Simulation summary

compound & symmetry & method & result \\
\hline
AlI6K2O18 & R-3 & r2SCAN meta-GGA & states at the Fermi level 0.28 per eV per atom \\
MgMn6Nb4O18 & P3 & r²SCAN+U & nearest neighbours (Mn–O) 1.84 Å; nearest neighbours (Nb–O) 1.85 Å; nearest neighbours (Mg–O) 2.01 Å \\